First-principles data

## Pca2_1 Hf₀.₅Zr₀.₅O₂ (001) slab in vacuum (6 cation layers), polar axis c, Hf and Zr in alternate planes, 1×2 cell, with 1 × (O²⁻ added on the positive face and O²⁻ taken off on the negative face) per 53 Å² cell
LDA on r²SCAN+rVV10 geometries results
remark: not checked against measurements; it may have no barrier to the lower form; rough, as the bare film leaves this phase; only metastable
ΔE per added surface charge pair vs. the bare slab (ΔE < 0 is favorable): 1.486 eV